Computed values

compound  symmetry  method  optical dielectric constant  frequency of the lowest-lying optic mode at the zone centre [1/cm]  maximum zone-center phonon frequency with LO-TO splitting [1/cm]
InAl$_7$N$_8$  #8  DFT-HSE06  4.38  148  891